Computed values

Crystal  Symmetry  System  Method  Average volume per atom [Å³/atom]
Cr1 Sb1 Sr1  P4/nmm  -  r²SCAN+rVV10  27
C3 Cr4 Nb2  P-3m1  NSP calculation  DFT (r2SCAN)  11
Fe2 O3 Se1 Si1  Pbcm  -  r²SCAN+rVV10  13
B3 S6 Sc1  P-6  -  r²SCAN+rVV10  21
Co1 H1 Pr1  I4₁/amd  -  DFT (r2SCAN)  17
F6 Fe1 Mn1  P-3  -  r²SCAN+U  15
Cu5 O4 Ru1  C2/m  -  DFT (r2SCAN)  12
Ag2 Cs12 S5  I4/mmm  -  DFT (r2SCAN)  45